DFT results

compound; space group; system; theory; remark; formation energy E_f [eV]
B2 CsCl; -; neutral cesium vacancy defect (VCs), Cl-rich limit, 32-atom supercell; r2SCAN; -; 0.85
Sc3Al2N5; C2/m; neutral N vacancy (next to 1 Al and 5 Sc), 30-atom cell, from the pure elements; PET-MAD-S 1.6 (machine-learned potential); -; 4.64
WMoS3Se; P3m1; neutral Se vacancy, 24-atom cell, from the pure elements; PBE+D3(BJ); -; 2.76
tetragonal HfO₂; -; neutral hafnium vacancy defect (VHf), +3% biaxial (001) strain, 24-atom supercell, O-rich conditions; PBEsol; doubtful; 5.62
Li4Cl3Br; C2/m; neutral Li vacancy (next to 1 Br and 5 Cl), under +3% of biaxial strain in the (001) plane ({311} on the underlying cubic axes), 32-atom cell, from the pure elements; optB88-vdW; doubtful: it includes the strain energy of another functional's geometry; 4.42
ZnCr₂O₄; I4₁/amd, tetragonal; neutral chromium vacancy defect (VCr), 28-atom host supercell, chemical potentials taken from the elemental phases; r2SCAN; doubtful; 6.72
TiNbRu₄Al₂; R3̄m, rhombohedral; neutral boron interstitial (Bᵢ), 32-atom host supercell, chemical potentials taken from the elemental phases; PBE; -; 1.05
ordered Ge₀.₅Si₂.₅N₄; Pm, monoclinic; neutral nitrogen vacancy defect (VN) (site 3 of 8), 28-atom host supercell, chemical potentials taken from the elemental phases; PBEsol; doubtful; 4.51
ordered AlSb₀.₇₅As₀.₂₅; P4̄3m, cubic; neutral oxygen interstitial (Oᵢ), 32-atom host supercell, chemical potentials taken from the elemental phases; PBEsol; -; -1.94
2H-AgGaO2; P63/mmc; neutral Ga vacancy, 32-atom cell, from the pure elements; PBE; -; 7.83
MgCd₅S₃Se₃; Pm, monoclinic; neutral selenium vacancy defect (VSe) (next to 4 Cd), 24-atom host supercell, chemical potentials taken from the elemental phases; PBEsol; -; 2.63
ordered LiTa₀.₅Nb₀.₅O₃; R3, rhombohedral; neutral oxygen vacancy defect (VO) (site 2 of 2), 40-atom host supercell, chemical potentials taken from the elemental phases; SevenNet-l3i5 (machine-learned potential); -; 5.26
ordered AlP₀.₂As₀.₆Sb₀.₂; R3m, rhombohedral; neutral antimony-on-aluminum antisite defect (SbAl) (site 5 of 5), 70-atom host supercell, chemical potentials taken from the elemental phases; TPSS; doubtful: it includes the strain energy of another functional's geometry; 2.63
Ti2TaNbRu4; P4/mmm; neutral Nb-on-Ru antisite, 32-atom cell, from the pure elements; PET-OMat-S (machine-learned potential); -; -0.06
InGa4AlN6; P3m1; neutral N vacancy (site 2 of 6), 36-atom cell, from the pure elements; PBE; -; 3.43
MgSc₂Ga₂; P4/mbm, tetragonal; neutral interstitial gallium (Gaᵢ), 30-atom host supercell, chemical potentials taken from the elemental phases; PET-OMat-S (machine-learned potential); -; 0.88